Relaxed structures from a DFT study of Ni(Me-amd)2 adsorbed on Ni/Si-terminated NiSi(111) precovered with 1.3 Me-amd per nm²

They can include metastable forms and reference structures, such as a clean host or a free molecule. Learned potentials proposed many of the starting structures, and made any amorphous part.

A slab (C16H36N8Ni57Si64), relaxed in rev-vdW-DF2 with the first 68 atoms held:
181
Lattice="12.7812 0 0 -2.3901 12.0786 0 0 0 27.5" pbc="T T F"
Si 12.391 1.375 6
Si 5.402 4.395 6
Si 11.195 7.415 6
Si 4.207 10.434 6
Ni 7.761 0.351 6.214
Ni 0.773 3.371 6.214
Ni 6.566 6.391 6.214
Ni -0.422 9.41 6.214
Si 2.795 2.331 6.349
Si 8.588 5.351 6.349
Si 1.6 8.37 6.349
Si 7.393 11.39 6.349
Si 8.068 2.721 6.425
Si 1.08 5.741 6.425
Si 6.873 8.76 6.425
Si -0.115 11.78 6.425
Ni 10.09 1.681 6.56
Ni 3.102 4.701 6.56
Ni 8.895 7.721 6.56
Ni 1.907 10.74 6.56
Si 5.46 0.657 6.774
Si 11.253 3.677 6.774
Si 4.265 6.697 6.774
Si 10.058 9.716 6.774
Ni 4.741 2.824 7.511
Ni 10.534 5.844 7.511
Ni 3.546 8.863 7.511
Ni 9.339 11.883 7.511
Ni 1.213 1.257 7.78
Ni 7.007 4.277 7.78
Ni 0.018 7.296 7.78
Ni 5.811 10.316 7.78
Si 7.483 0.404 8.517
Si 0.494 3.424 8.517
Si 6.288 6.443 8.517
Si -0.701 9.463 8.517
Ni 8.646 2.4 8.731
Ni 1.658 5.42 8.731
Ni 7.451 8.439 8.731
Ni 0.463 11.459 8.731
Si 10.668 1.36 8.866
Si 3.16 1.75 8.942
Si 3.68 4.379 8.866
Si 8.953 4.77 8.942
Si 9.473 7.399 8.866
Si 1.965 7.789 8.942
Si 2.485 10.419 8.866
Si 7.758 10.809 8.942
Ni 5.182 0.71 9.077
Ni 10.975 3.73 9.077
Ni 3.987 6.749 9.077
Ni 9.78 9.769 9.077
Si 6.345 2.706 9.291
Si -0.643 5.725 9.291
Si 5.15 8.745 9.291
Si -1.838 11.765 9.291
Ni -0.167 1.853 10.028
Ni 5.627 4.873 10.028
Ni -1.362 7.892 10.028
Ni 4.432 10.912 10.028
Ni 9.087 0.286 10.296
Ni 2.099 3.305 10.296
Ni 7.892 6.325 10.296
Ni 0.903 9.345 10.296
Si 8.368 2.453 11.033
Si 1.38 5.472 11.033
Si 7.173 8.492 11.033
Si 0.185 11.512 11.033
Ni 2.545 7.457 11.208
Ni 3.714 1.456 11.271
Ni 9.529 4.468 11.29
Ni 8.356 10.506 11.295
Si 5.693 0.357 11.401
Si 11.534 3.386 11.409
Si 4.036 3.827 11.429
Si 4.582 6.424 11.415
Si 10.379 9.453 11.413
Si 11.049 0.766 11.481
Ni 6.034 2.739 11.528
Si 9.859 6.804 11.458
Si 2.814 9.839 11.519
Ni -0.9 5.746 11.566
Ni 4.858 8.786 11.587
Ni -2.11 11.797 11.611
Si 1.431 1.728 11.735
Si 7.232 4.73 11.748
Si 6.063 10.74 11.688
Si 0.254 7.779 11.775
Ni 7.607 0.864 12.58
Ni 6.514 6.922 12.604
Ni 0.654 3.945 12.654
Ni -0.523 10.013 12.697
Ni 9.87 2.244 12.821
Ni 2.965 5.367 12.818
Ni 8.765 8.305 12.846
Ni 1.787 11.416 12.964
Ni 4.498 3.443 13.636
Si 2.244 7.413 13.604
Si 7.904 10.372 13.64
Si 3.346 1.367 13.656
Si 9.17 4.323 13.652
Ni 10.407 6.334 13.682
Ni 3.316 9.498 13.738
Ni 11.414 0.372 13.776
Si 6.521 2.477 13.787
Ni 5.624 10.554 13.821
Ni 0.977 1.586 13.868
Si 11.8 2.72 13.887
Ni 6.844 4.679 13.923
Si 10.761 8.664 13.867
Si 4.893 5.844 13.993
Ni -0.07 7.602 13.966
Si 5.222 8.34 13.969
Si 3.782 11.819 14.092
Si 9.125 0.488 14.22
Si 2.285 3.588 14.188
Si -0.336 5.346 14.161
Si 8.177 6.602 14.272
Si 1.117 9.546 14.311
Si -1.836 11.348 14.32
Ni 9.346 9.642 15.217
N 6.345 0.211 15.915
N 8.571 1.025 15.912
N 2.136 4.027 15.979
N -0.071 4.836 16.012
H 10.545 1.675 16.119
H 4.216 3.855 16.07
N 7.846 6.824 16.059
H 2.13 11.294 16.123
N -1.233 11.476 16.086
H 0.936 1.47 16.171
H 10.754 5.529 16.179
H 8.476 4.869 16.444
N 7.839 9.14 16.424
C 7.377 0.823 16.515
H 2.592 0.936 16.513
C 1.003 4.356 16.636
C 1.532 0.679 16.666
C 9.597 1.741 16.673
C 7.339 7.956 16.663
N 10.637 9.455 16.67
H 6.269 10.531 16.732
C 2.784 11.944 16.724
H 9.338 2.808 16.775
C 3.366 3.874 16.768
C 11.496 5.018 16.81
H 6.761 5.11 16.806
C 7.756 5.592 16.852
C -1.266 10.399 16.911
H 4.597 0.763 17.002
H 7.924 11.141 16.983
H 11.076 4.047 17.118
H 9.952 7.53 17.064
C 7.267 10.276 17.135
H 3.387 2.931 17.344
H -1.081 7.747 17.315
C 10.713 8.223 17.436
H 3.502 4.725 17.454
H 5.696 6.82 17.496
H 5.45 8.575 17.48
C 6.196 7.783 17.641
H 3.068 11.39 17.633
H 1.294 0.706 17.744
H 9.754 1.308 17.675
H -1.103 5.628 17.707
C 7.213 1.341 17.923
H 8.019 5.79 17.907
H 0.325 9.379 17.898
H 7.593 2.37 17.993
C 0.931 4.137 18.129
C -0.293 10.278 18.055
H 0.377 11.142 18.112
H 6.168 1.349 18.239
H 7.18 10.087 18.221
H 0.018 3.579 18.382
H 1.787 3.572 18.504
H 10.537 8.4 18.514
H 7.785 0.733 18.644
H 0.885 5.096 18.67
H 6.535 7.849 18.689
H -0.809 10.162 19.022

A slab (C16H36N8Ni57Si64), relaxed in rev-vdW-DF2 with the first 68 atoms held:
181
Lattice="12.7812 0 0 -2.3901 12.0786 0 0 0 27.5" pbc="T T F"
Si 12.391 1.375 6
Si 5.402 4.395 6
Si 11.195 7.415 6
Si 4.207 10.434 6
Ni 7.761 0.351 6.214
Ni 0.773 3.371 6.214
Ni 6.566 6.391 6.214
Ni -0.422 9.41 6.214
Si 2.795 2.331 6.349
Si 8.588 5.351 6.349
Si 1.6 8.37 6.349
Si 7.393 11.39 6.349
Si 8.068 2.721 6.425
Si 1.08 5.741 6.425
Si 6.873 8.76 6.425
Si -0.115 11.78 6.425
Ni 10.09 1.681 6.56
Ni 3.102 4.701 6.56
Ni 8.895 7.721 6.56
Ni 1.907 10.74 6.56
Si 5.46 0.657 6.774
Si 11.253 3.677 6.774
Si 4.265 6.697 6.774
Si 10.058 9.716 6.774
Ni 4.741 2.824 7.511
Ni 10.534 5.844 7.511
Ni 3.546 8.863 7.511
Ni 9.339 11.883 7.511
Ni 1.213 1.257 7.78
Ni 7.007 4.277 7.78
Ni 0.018 7.296 7.78
Ni 5.811 10.316 7.78
Si 7.483 0.404 8.517
Si 0.494 3.424 8.517
Si 6.288 6.443 8.517
Si -0.701 9.463 8.517
Ni 8.646 2.4 8.731
Ni 1.658 5.42 8.731
Ni 7.451 8.439 8.731
Ni 0.463 11.459 8.731
Si 10.668 1.36 8.866
Si 3.16 1.75 8.942
Si 3.68 4.379 8.866
Si 8.953 4.77 8.942
Si 9.473 7.399 8.866
Si 1.965 7.789 8.942
Si 2.485 10.419 8.866
Si 7.758 10.809 8.942
Ni 5.182 0.71 9.077
Ni 10.975 3.73 9.077
Ni 3.987 6.749 9.077
Ni 9.78 9.769 9.077
Si 6.345 2.706 9.291
Si -0.643 5.725 9.291
Si 5.15 8.745 9.291
Si -1.838 11.765 9.291
Ni -0.167 1.853 10.028
Ni 5.627 4.873 10.028
Ni -1.362 7.892 10.028
Ni 4.432 10.912 10.028
Ni 9.087 0.286 10.296
Ni 2.099 3.305 10.296
Ni 7.892 6.325 10.296
Ni 0.903 9.345 10.296
Si 8.368 2.453 11.033
Si 1.38 5.472 11.033
Si 7.173 8.492 11.033
Si 0.185 11.512 11.033
Ni 3.729 1.455 11.239
Ni 2.554 7.447 11.214
Ni 9.535 4.47 11.289
Ni 8.345 10.504 11.297
Si 5.699 0.364 11.402
Si 11.542 3.388 11.408
Si 4.586 6.404 11.419
Si 10.373 9.456 11.408
Si 11.053 0.757 11.494
Si 4.063 3.79 11.453
Si 9.859 6.808 11.46
Si 2.829 9.824 11.465
Ni 6.079 2.728 11.587
Ni -0.9 5.745 11.566
Ni 4.864 8.762 11.569
Ni -2.105 11.798 11.607
Si 1.45 1.723 11.734
Si 7.241 4.744 11.745
Si 6.048 10.748 11.698
Si 0.259 7.772 11.772
Ni 7.603 0.853 12.585
Ni 6.511 6.934 12.598
Ni 0.656 3.945 12.661
Ni -0.519 9.992 12.667
Ni 9.874 2.263 12.808
Ni 2.986 5.342 12.811
Ni 8.761 8.327 12.835
Ni 1.733 11.358 12.877
Si 3.399 1.369 13.611
Si 2.225 7.373 13.606
Ni 4.583 3.418 13.682
Si 9.177 4.35 13.655
Ni 10.399 6.355 13.686
Ni 3.312 9.455 13.676
Si 7.923 10.399 13.654
Ni 11.473 0.375 13.79
Ni 5.635 10.567 13.833
Ni 1.007 1.602 13.866
Si 11.805 2.7 13.895
Ni 6.867 4.707 13.914
Si 10.752 8.683 13.864
Si 6.718 2.481 14.033
Si 4.905 5.828 14.007
Ni -0.079 7.618 13.964
Si 5.228 8.34 13.968
Si 3.692 11.736 13.969
Si -0.334 5.372 14.148
Si 9.194 0.536 14.218
Si 2.323 3.586 14.177
Si 8.161 6.652 14.276
Si 1.128 9.547 14.289
Si -1.721 11.383 14.322
Ni 9.431 9.785 15.215
N 6.251 0.309 15.596
C 7.125 1.475 15.748
N 8.554 1.07 15.787
N 2.11 4.025 15.962
N -0.102 4.834 15.986
N 7.829 6.973 16.039
N -0.958 11.411 16.034
H 1.641 1.402 16.138
H 4.186 3.969 16.116
H 10.751 5.6 16.171
H 3.192 0.54 16.277
N 7.935 9.291 16.43
H 10.479 1.39 16.53
H 9.469 2.848 16.531
H 8.381 5.005 16.469
H 3.046 10.671 16.469
C 2.123 0.502 16.558
C 0.957 4.313 16.604
C 7.372 8.134 16.642
N 10.732 9.489 16.642
C 9.452 1.753 16.702
H 6.578 10.9 16.74
C 3.316 3.866 16.783
C 11.466 5.033 16.784
C -1.061 10.329 16.845
C 3.536 11.608 16.779
H 5.658 2.532 16.898
H 6.687 5.341 16.865
C 7.704 5.771 16.872
C 6.724 2.284 16.975
H 7.289 3.218 17.042
H 11.003 4.07 17.049
H 9.89 7.627 17.046
C 7.474 10.443 17.197
H 8.267 11.202 17.179
H 3.377 2.875 17.265
H -1.139 7.706 17.325
H 5.637 7.094 17.403
C 10.697 8.263 17.422
H 4.446 11.341 17.352
H 5.242 0.068 17.462
H 5.537 8.862 17.497
H 3.377 4.652 17.552
C 6.213 8.003 17.61
H 2.031 0.551 17.657
H -1.109 5.598 17.704
H 9.191 1.569 17.76
H 6.881 1.718 17.91
H 8.003 5.984 17.914
H 0.341 9.071 17.855
C -0.057 10.093 17.944
H 0.788 10.785 17.882
C 0.849 4 18.077
H 7.26 10.191 18.249
H -0.096 3.477 18.278
H 1.669 3.361 18.417
H 10.519 8.469 18.495
H 0.849 4.917 18.688
H 6.548 7.973 18.66
H -0.521 10.181 18.94

A slab (C16H36N8Ni57Si64), relaxed in rev-vdW-DF2 with the first 68 atoms held:
181
Lattice="12.7812 0 0 -2.3901 12.0786 0 0 0 27.5" pbc="T T F"
Si 12.391 1.375 6
Si 5.402 4.395 6
Si 11.195 7.415 6
Si 4.207 10.434 6
Ni 7.761 0.351 6.214
Ni 0.773 3.371 6.214
Ni 6.566 6.391 6.214
Ni -0.422 9.41 6.214
Si 2.795 2.331 6.349
Si 8.588 5.351 6.349
Si 1.6 8.37 6.349
Si 7.393 11.39 6.349
Si 8.068 2.721 6.425
Si 1.08 5.741 6.425
Si 6.873 8.76 6.425
Si -0.115 11.78 6.425
Ni 10.09 1.681 6.56
Ni 3.102 4.701 6.56
Ni 8.895 7.721 6.56
Ni 1.907 10.74 6.56
Si 5.46 0.657 6.774
Si 11.253 3.677 6.774
Si 4.265 6.697 6.774
Si 10.058 9.716 6.774
Ni 4.741 2.824 7.511
Ni 10.534 5.844 7.511
Ni 3.546 8.863 7.511
Ni 9.339 11.883 7.511
Ni 1.213 1.257 7.78
Ni 7.007 4.277 7.78
Ni 0.018 7.296 7.78
Ni 5.811 10.316 7.78
Si 7.483 0.404 8.517
Si 0.494 3.424 8.517
Si 6.288 6.443 8.517
Si -0.701 9.463 8.517
Ni 8.646 2.4 8.731
Ni 1.658 5.42 8.731
Ni 7.451 8.439 8.731
Ni 0.463 11.459 8.731
Si 10.668 1.36 8.866
Si 3.16 1.75 8.942
Si 3.68 4.379 8.866
Si 8.953 4.77 8.942
Si 9.473 7.399 8.866
Si 1.965 7.789 8.942
Si 2.485 10.419 8.866
Si 7.758 10.809 8.942
Ni 5.182 0.71 9.077
Ni 10.975 3.73 9.077
Ni 3.987 6.749 9.077
Ni 9.78 9.769 9.077
Si 6.345 2.706 9.291
Si -0.643 5.725 9.291
Si 5.15 8.745 9.291
Si -1.838 11.765 9.291
Ni -0.167 1.853 10.028
Ni 5.627 4.873 10.028
Ni -1.362 7.892 10.028
Ni 4.432 10.912 10.028
Ni 9.087 0.286 10.296
Ni 2.099 3.305 10.296
Ni 7.892 6.325 10.296
Ni 0.903 9.345 10.296
Si 8.368 2.453 11.033
Si 1.38 5.472 11.033
Si 7.173 8.492 11.033
Si 0.185 11.512 11.033
Ni 9.53 4.47 11.227
Ni 8.328 10.494 11.242
Ni 3.742 1.443 11.293
Ni 2.536 7.496 11.293
Si 5.769 0.391 11.41
Si 11.51 3.391 11.39
Si 4.521 6.39 11.406
Si 9.867 6.797 11.438
Si 10.371 9.43 11.406
Si 11.019 0.778 11.459
Si 4.05 3.777 11.509
Si 2.871 9.832 11.455
Ni 6.063 2.733 11.597
Ni -0.909 5.746 11.586
Ni 4.905 8.774 11.607
Ni -2.131 11.782 11.577
Si 1.447 1.693 11.707
Si 7.258 4.714 11.727
Si 0.24 7.771 11.75
Si 6.043 10.805 11.837
Ni 6.475 6.884 12.493
Ni 0.619 3.883 12.591
Ni -0.5 9.966 12.608
Ni 7.641 0.946 12.669
Ni 8.756 8.359 12.709
Ni 9.928 2.339 12.839
Ni 2.898 5.321 12.822
Ni 1.776 11.358 12.832
Si 3.328 1.388 13.645
Si 9.181 4.415 13.6
Ni 11.477 0.372 13.694
Ni 10.352 6.452 13.686
Si 2.12 7.375 13.659
Ni 3.371 9.388 13.68
Ni 1.03 1.53 13.843
Ni 4.465 3.459 13.818
Ni 6.8 4.618 13.849
Si 8.137 10.293 13.803
Ni -0.171 7.746 13.912
Si 3.752 11.7 13.911
Si 11.871 2.684 13.979
Si -0.297 5.519 14.02
Si 4.845 5.8 13.965
Si 5.303 8.205 14.033
Si 10.631 8.836 14.01
Si -1.745 11.376 13.966
Si 8.089 6.667 14.131
Ni 5.732 10.734 14.079
Si 9.305 0.604 14.193
Si 2.194 3.61 14.244
Si 6.409 2.322 14.341
Si 1.147 9.683 14.272
Ni 4.79 0.733 15.229
N 7.129 9.841 15.328
N 12.029 3.356 15.599
N 7.592 7.4 15.649
C 6.568 8.43 15.554
C 0.101 4.542 15.741
N 1.537 4.164 15.8
N 0.831 10.003 16.028
N 7.169 2.363 16.054
H 7.386 4.436 16.069
H 8.932 3.575 16.254
H 8.055 11.46 16.325
N 3.265 0.243 16.402
H 11.227 1.649 16.492
C 7.862 3.554 16.531
H 2.504 5.961 16.475
H 1.503 8.085 16.513
H 3.443 4.466 16.599
C 7.641 10.471 16.564
C 0.334 11.155 16.615
N 6.05 0.468 16.706
H 1.841 1.798 16.677
C 2.427 4.877 16.707
H 8.96 6.275 16.749
H 4.865 9.167 16.68
C 11.683 2.605 16.793
H 11.387 5.656 16.808
H 5.166 7.421 16.84
C 5.652 8.408 16.783
C 7.011 1.333 16.926
C -0.338 5.374 16.939
C 8.146 6.994 16.934
H -0.221 8.33 16.882
C 0.77 8.814 16.887
H 0.249 6.293 17.017
H 8.454 9.863 16.998
H 2.962 10.605 16.993
C 2.756 1.392 17.142
H 3.513 2.187 17.105
H 6.844 10.599 17.311
H -0.202 2.377 17.403
H 10.962 3.144 17.437
H -1.368 10.067 17.382
H -1.535 11.834 17.433
H 8.585 7.839 17.493
H 7.767 3.663 17.622
H 7.4 6.505 17.588
C -0.83 11.003 17.572
C 3.48 11.385 17.564
H 6.188 8.576 17.732
H 2.117 4.764 17.76
H 8.92 1.648 17.882
H -0.236 4.82 17.888
H 1.045 9.07 17.924
H 4.431 10.964 17.923
C 7.926 1.25 18.122
H 2.552 1.153 18.199
H 2.862 11.637 18.445
H 8.042 0.217 18.467
H -0.505 11.01 18.627
H 7.519 1.831 18.966

A slab (C16H36N8Ni57Si64), relaxed in rev-vdW-DF2 with the first 68 atoms held:
181
Lattice="12.7812 0 0 -2.3901 12.0786 0 0 0 27.5" pbc="T T F"
Si 12.391 1.375 6
Si 5.402 4.395 6
Si 11.195 7.415 6
Si 4.207 10.434 6
Ni 7.761 0.351 6.214
Ni 0.773 3.371 6.214
Ni 6.566 6.391 6.214
Ni -0.422 9.41 6.214
Si 2.795 2.331 6.349
Si 8.588 5.351 6.349
Si 1.6 8.37 6.349
Si 7.393 11.39 6.349
Si 8.068 2.721 6.425
Si 1.08 5.741 6.425
Si 6.873 8.76 6.425
Si -0.115 11.78 6.425
Ni 10.09 1.681 6.56
Ni 3.102 4.701 6.56
Ni 8.895 7.721 6.56
Ni 1.907 10.74 6.56
Si 5.46 0.657 6.774
Si 11.253 3.677 6.774
Si 4.265 6.697 6.774
Si 10.058 9.716 6.774
Ni 4.741 2.824 7.511
Ni 10.534 5.844 7.511
Ni 3.546 8.863 7.511
Ni 9.339 11.883 7.511
Ni 1.213 1.257 7.78
Ni 7.007 4.277 7.78
Ni 0.018 7.296 7.78
Ni 5.811 10.316 7.78
Si 7.483 0.404 8.517
Si 0.494 3.424 8.517
Si 6.288 6.443 8.517
Si -0.701 9.463 8.517
Ni 8.646 2.4 8.731
Ni 1.658 5.42 8.731
Ni 7.451 8.439 8.731
Ni 0.463 11.459 8.731
Si 10.668 1.36 8.866
Si 3.16 1.75 8.942
Si 3.68 4.379 8.866
Si 8.953 4.77 8.942
Si 9.473 7.399 8.866
Si 1.965 7.789 8.942
Si 2.485 10.419 8.866
Si 7.758 10.809 8.942
Ni 5.182 0.71 9.077
Ni 10.975 3.73 9.077
Ni 3.987 6.749 9.077
Ni 9.78 9.769 9.077
Si 6.345 2.706 9.291
Si -0.643 5.725 9.291
Si 5.15 8.745 9.291
Si -1.838 11.765 9.291
Ni -0.167 1.853 10.028
Ni 5.627 4.873 10.028
Ni -1.362 7.892 10.028
Ni 4.432 10.912 10.028
Ni 9.087 0.286 10.296
Ni 2.099 3.305 10.296
Ni 7.892 6.325 10.296
Ni 0.903 9.345 10.296
Si 8.368 2.453 11.033
Si 1.38 5.472 11.033
Si 7.173 8.492 11.033
Si 0.185 11.512 11.033
Ni 2.544 7.472 11.225
Ni 3.723 1.43 11.278
Ni 9.524 4.476 11.284
Ni 8.293 10.507 11.252
Si 11.027 0.798 11.434
Si 11.574 3.412 11.398
Si 4.037 3.802 11.438
Si 4.595 6.422 11.406
Si 9.84 6.841 11.393
Si 10.329 9.448 11.391
Si 5.754 0.36 11.471
Ni 4.847 8.777 11.542
Si 2.828 9.876 11.453
Ni -2.151 11.785 11.527
Ni 6.036 2.716 11.555
Ni -0.906 5.761 11.58
Si 7.215 4.744 11.774
Si 0.243 7.779 11.777
Si 1.432 1.717 11.889
Si 5.992 10.794 11.919
Ni 7.704 0.936 12.61
Ni 0.746 3.926 12.596
Ni 6.532 6.971 12.594
Ni -0.594 9.955 12.671
Ni 9.974 2.364 12.816
Ni 2.982 5.387 12.797
Ni 8.751 8.401 12.797
Ni 1.76 11.401 12.916
Si 9.138 4.375 13.65
Ni 10.338 6.385 13.55
Si 2.153 7.352 13.585
Ni 3.308 9.405 13.629
Si 8.053 10.464 13.613
Ni 11.555 0.472 13.656
Si 3.51 1.446 13.669
Ni 4.577 3.559 13.671
Si 6.599 2.625 13.819
Si 5.324 8.479 13.848
Si -1.554 11.665 13.779
Si 11.906 2.862 13.923
Ni 6.875 4.831 13.985
Si -0.504 5.359 13.985
Si 4.908 5.936 13.981
Ni -0.185 7.61 13.958
Si 10.552 8.621 14.117
Si 9.359 0.649 14.208
Ni 1.172 1.821 14.199
Si 2.397 3.751 14.248
Si 8.228 6.721 14.242
Si 1.089 9.494 14.178
Ni 5.698 10.769 14.256
Si 3.329 11.444 14.614
Ni 7.167 0.974 15.107
H 2.883 6.059 15.847
N 10.102 8.761 15.946
H 9.578 2.966 15.973
N 2.15 4.113 16.022
N 8.303 7.207 16.037
H -1.053 10.069 16.041
N 9.234 0.911 16.059
N 1.132 2.058 16.198
H 6.868 5.706 16.244
H 12.652 0.413 16.347
N 6.105 10.812 16.265
N 2.761 11.39 16.408
H 5.217 8.938 16.487
H 2.585 9.314 16.54
C 2.578 5.363 16.639
C 9.183 8.051 16.62
N 6.142 1.363 16.689
C 9.72 2.141 16.686
C -1.751 9.579 16.733
C 1.593 3.138 16.788
C 6.643 11.865 16.828
H 10.795 2.092 16.927
H 6.991 3.258 16.883
C 7.447 6.378 16.9
C 0.56 0.983 16.989
H 5.231 3.255 17.032
C 5.283 0.459 17.116
C 5.774 9.665 17.096
H 1.147 10.168 17.131
C 2.25 10.204 17.091
H 1.755 5.839 17.198
H 1.344 0.286 17.338
C 6.147 2.689 17.291
H 3.446 5.224 17.31
H 10.498 10.364 17.291
H -1.159 8.967 17.434
H 6.721 6.977 17.474
H 6.679 9.161 17.475
H 9.15 2.371 17.6
H 8.04 5.752 17.588
H -0.006 1.34 17.867
H 5.144 9.948 17.958
C 9.193 8.162 18.127
H 2.646 10.14 18.12
H 3.91 1.68 18.203
C 4.423 0.715 18.327
C 1.529 3.359 18.28
C 7.019 11.918 18.284
H 10.338 0.407 18.431
H 6.244 2.649 18.392
H 9.278 9.209 18.447
H 0.676 4.01 18.534
H 10.071 7.63 18.534
H 1.273 12.016 18.46
H 2.436 3.862 18.641
H 8.3 7.736 18.587
H 7.151 10.913 18.699
H 1.418 2.419 18.828
H 8.618 0.344 18.866
H 5.021 0.781 19.25
